Calculated properties

Compound & System & Functional & Remark & Reaction enthalpy at 298 K [eV] \\
\hline
reaction Ru(cymene)(chd)(g) + CH3OH(g) + 33/2 O2(g) → Ru(s) + 17 CO2(g) + 13 H2(g) & chd: 1,3-cyclohexadiene, cymene: p-cymene & CCSD(T) with measured sublimation enthalpies & - & -68.76 \\
reaction MoCp(CO)2(NO)(g) + 6 O2(g) → Mo(s) + 7 CO2(g) + 5/2 H2(g) + NO(g) & - & ωB97M-V with measured sublimation enthalpies & this method missed its lab check & -25.46 \\
reaction Rh(acac)(cod)(g) + 1/18 (CH3)3CNH2(g) → Rh(s) + 25/18 CH3CCH(g) + CH2CO(g) + 3 C2H4(g) + 1/18 HCN(g) + CO(g) & acac: acetylacetonate, cod: 1,5-cyclooctadiene & ωB97M(2) with measured sublimation enthalpies & the same calculation in ωB97M-V missed its lab check & 5.95 \\